Computed values

| Crystal | Space group | Case | Method | Remark | Surface energy [J/m²] |
|---|---|---|---|---|---|
| Tm2Fe17C3 (0001) | R-3m | - | r2SCAN meta-GGA | - | 2.24 |
| La2Te (001) | I4/mmm | - | GGA-PBEsol | - | 0.77 |
| PbGe(BO3)2 (0001) | R-3 | - | r2SCAN meta-GGA | may be polar | 1.88 |
| MgCuAs (013) | Pnma | - | r2SCAN meta-GGA | - | 0.77 |
| Zr5Si2Bi (001) | I4/mcm | - | r2SCAN meta-GGA | - | 1.31 |
| Ge2Sb2Se5 (0001) | P-3m1 | - | r2SCAN+rVV10 | - | 0.16 |
| HfRhSn (11-22) | P-62c | - | r2SCAN meta-GGA | - | 1.44 |
| Cd4Al6O12Te | I-43m | (211) surface | r2SCAN meta-GGA | may be polar | 1.56 |
| Zr3AlO (130) | Cmcm | - | r2SCAN meta-GGA | - | 1.63 |
| BeZnSn2As4 | I-42m | (114) surface | r2SCAN+rVV10 | may be polar | 0.94 |
| NbIBr3 | Immm | (011) surface | r2SCAN+rVV10 | - | 0.12 |
| fluorite-type NiSi2 (331) | - | spin-restricted | GGA-PBEsol | - | 1.35 |
| Fe6Ge2B | P-62m | (21-30) surface | r2SCAN meta-GGA | - | 1.80 |
| TaNbB (101) | Cmcm | - | r2SCAN+rVV10 | - | 3.32 |
| Mg2HgTe3 | Cc | (13-3) surface | r2SCAN meta-GGA | - | 0.30 |
| NaHgIn | Pnma | (111) surface | r2SCAN meta-GGA | - | 0.48 |